Simulation summary

Within PBEsol, Li3BN2 [P42/mnm] (at 5 GPa) is found to have a frequency of the lowest Γ-point optical mode (negative values denote imaginary frequencies) of 115.5 cm⁻¹.
Within PET-OMAD-S (machine-learned potential), MgHf3N [Pm-3m] (remark: without LO-TO splitting) is found to have a maximum zone-center phonon frequency (no LO-TO splitting) of 560 cm⁻¹.
Within vdW-DF2, trigonal Ag2In3 [P-3m1] (remark: without LO-TO splitting) is found to have a maximum zone-center phonon frequency (no LO-TO splitting) of 95 cm⁻¹.
CuNbO3 [C2/m] (+1.5% biaxial strain in the (100) plane) was studied in AM05, where its calculated bandgap equals 1.06 eV. As measured, unstrained CuNbO3 (C2/m) has a band gap of 2.0 eV (approximate value).